Simulation summary

| Crystal | Symmetry | System | Theory | Remark | Result |
|---|---|---|---|---|---|
| Sr4AsBiO | I4mm | on the lattice of Sr4SbBiO | HSEsol | - | calculated band gap Eg 1.5 eV |
| orthorhombic WRuAl2 | Ama2 | - | HSE06 | - | calculated band gap Eg 0.0 eV |
| orthorhombic Sc2GaN3 | Cmcm | - | HISS+SOC | - | V/N 11 Å^3/atom |
| Ca3Y | Pm-3m | - | PET-MAD-S 1.6 (machine-learned potential) | without LO-TO splitting | maximum zone-center phonon frequency (no LO-TO splitting) 180 cm⁻¹ |
| tetragonal AgBS2 | I-42d | - | PBEsol | - | CBM effective mass 0.37 m₀ |
| triclinic LiSrCuCl5F | P1 | - | r²SCAN | - | V/N 21 Å^3/atom |
| orthorhombic Sc2Ga3N5 | Imm2 | - | TASK | - | CBM effective mass 0.79 m₀ |
| GaAlB2P4 | Pm | -2.4% biaxial strain in the (100) plane, other dimensions held | PBE0 | - | lowest zone-center optical phonon frequency (negative if imaginary) 84.05 cm⁻¹ |
| rhombohedral MgZn5 | R32 | - | HISS | - | V/N 16 Å^3/atom |
| delta′-NbN | - | biaxially strained by +1% in the (11-20) plane, cell otherwise fixed | PBEsol | without LO-TO splitting | maximum zone-center phonon frequency (no LO-TO splitting) 638 cm⁻¹ |
| Ba3InO | Pm-3m | - | r²SCAN | - | DOS near EF (about ±0.4 eV) 0.758 states/eV per atom |
| hexagonal Zr2OS | P63/mmc | - | PBEsol | - | DOS near EF (about ±0.2 eV) 0.366 states/eV per atom; shear modulus (VRH average) 88.59 GPa; Hill Young's modulus EH 229.1 GPa; elastic constant C11 264.9 GPa; elastic constant C12 128.7 GPa; elastic constant C13 147.4 GPa |
| ZrSnTaSe4Te2 | Cm | - | WC | - | DOS near EF (about ±0.4 eV) 0.372 states/eV per atom |
| hexagonal Ru5Pt | P-6m2 | - | r²SCAN | - | V/N 14 Å^3/atom |
| MgGeO3 | C2/m | - | r²SCAN | - | Debye temperature ΘD from the average sound velocity 625.9 K |
| Bi2STeCl2 | P3m1 | -1% uniaxial strain along [0001] | rVV10 | without LO-TO splitting | maximum zone-center phonon frequency (no LO-TO splitting) 236 cm⁻¹ |
| orthorhombic Nb4VGe | Amm2 | - | PET-MAD-S 1.6 (machine-learned potential) | - | highest zone-center phonon frequency of the computed cell 249.6 cm⁻¹ |
| tetragonal Ti3Zn2Al | P4/mmm | - | SevenNet-0 (machine-learned potential) | - | V/N 16 Å^3/atom |
| tetragonal Al5N4As | I-4m2 | - | r2SCAN-L | - | V/N 12 Å^3/atom |
| tetragonal Ti2Pt | I4/mmm | - | LDA | - | lowest zone-center optical phonon frequency (negative if imaginary) 151.3 cm⁻¹ |
| monoclinic RbSbO2 | C2/c | - | LDA | doubtful: it relaxed to a cell whose proportions differ from the given one's by over 8% | calculated band gap Eg 1.9 eV |
| Pb2Fe2OS2F2 | I4/mmm | -1% biaxial strain in the (001) plane | HSE06 | - | net magnetic moment μ 0.9 μ_B/atom |
| monoclinic Mg2V2O7 | C2/m | - | PBEsol | without LO-TO splitting | maximum zone-center phonon frequency (no LO-TO splitting) 911 cm⁻¹ |
| tetragonal TiCrRu2Ir4 | P4/mmm | - | HSE06 | doubtful: the cells may be in different spin or electronic states, so their differences needn't come from the stated change | mixing energy relative to TiCrIr6 and TiCrRu6 in the P4/mmm structure 34.58 meV per atom |
| trigonal LaInGe2 | P-3m1 | - | r²SCAN | - | formation enthalpy -0.6 eV/atom |
| hexagonal FeGa2Si | P63/mmc | (0001)-plane biaxial strain: -2.4% | r2SCAN+rVV10+SOC | - | DOS near EF (about ±0.2 eV) 0.366 states/eV per atom; strain energy Es 20.29 meV per atom; average in-plane stress (tensile positive) -10.71 GPa |
| triclinic Rb2InBiBr4Cl2 | P1 | - | PET-MAD-S 1.6 (machine-learned potential) | - | formation enthalpy -1.5 eV/atom |
| monoclinic ScO2 | C2/m | under uniaxial strain of +3% in the [100] direction, other dimensions fixed | PBEsol | - | strain energy Es 9.946 meV per atom; axial stress under uniaxial loading (tensile positive) 9.979 GPa |
| rhombohedral Ge9C | R3m | - | PBEsol | without LO-TO splitting | maximum zone-center phonon frequency (no LO-TO splitting) 620 cm⁻¹ |
| tetragonal HfPt2 | I4/mmm | - | PBEsol | - | lowest zone-center optical phonon frequency (negative if imaginary) 89.88 cm⁻¹ |
| cubic Al2ScZn | F-43m | at the lattice parameters of Mg2ScZn | PBEsol | - | direction-averaged Drude plasma frequency 6.529 eV; orientationally averaged ρλ figure of merit 8.034 10⁻¹⁶ Ω m² |
| rhombohedral AuIn2Sn2Sb | R-3m | - | LDA (VWN) | - | DOS near EF (about ±0.2 eV) 0.400 states/eV per atom |